delafossite cuprous ferrite (R-3m); derived from displacements and Berry phases for the dielectric response (r2SCAN+U); lowest IR-active phonon frequency 123 cm^-1